We ran r²SCAN+SOC on n-type carriers in monoclinic Ca$_{2}$P$_{2}$Se$_{6}$ (P2$_{1}$/c) and found that its Seebeck coefficient S at T = 900 K and doping concentration 1e+18 cm⁻³ is -751 uV/K, its Seebeck coefficient S at T = 900 K and doping concentration 1e+19 cm⁻³ is -553 uV/K, its Seebeck coefficient S at T = 900 K and doping concentration 1e+20 cm⁻³ is -355 uV/K and its Seebeck coefficient S at T = 900 K and doping concentration 1e+21 cm⁻³ is -161 uV/K.

When holes in Bi3SbO7 (P-1) is calculated with r²SCAN+SOC, the Seebeck coefficient S at T = 900 K and doping concentration 1e+18 cm⁻³ is 779 uV/K, the Seebeck coefficient S at T = 900 K and doping concentration 1e+19 cm⁻³ is 581 uV/K, the Seebeck coefficient S at T = 900 K and doping concentration 1e+20 cm⁻³ is 382 uV/K and the Seebeck coefficient S at T = 900 K and doping concentration 1e+21 cm⁻³ is 184 uV/K.

We ran r²SCAN+SOC on n-type carriers in monoclinic SrZr$_{2}$F$_{10}$ (C2/c) and found that its Seebeck coefficient S at T = 900 K and doping concentration 1e+18 cm⁻³ is -776 uV/K, its Seebeck coefficient S at T = 900 K and doping concentration 1e+19 cm⁻³ is -577 uV/K, its Seebeck coefficient S at T = 900 K and doping concentration 1e+20 cm⁻³ is -379 uV/K and its Seebeck coefficient S at T = 900 K and doping concentration 1e+21 cm⁻³ is -181 uV/K.

We ran r²SCAN+SOC on p-type carriers in orthorhombic CaMgO$_{2}$ (Pnma) and found that its Seebeck coefficient S at T = 900 K and doping concentration 1e+18 cm⁻³ is 800 uV/K, its Seebeck coefficient S at T = 900 K and doping concentration 1e+19 cm⁻³ is 601 uV/K, its Seebeck coefficient S at T = 900 K and doping concentration 1e+20 cm⁻³ is 403 uV/K and its Seebeck coefficient S at T = 900 K and doping concentration 1e+21 cm⁻³ is 207 uV/K.